First-principles data

When the In_La defect in rhombohedral perovskite LaAlO3 is calculated with r2SCAN, the Bader charge of the In atom in charge state 0 is 1.93 e and the Bader charge of the In atom in charge state -2 is 0.82 e.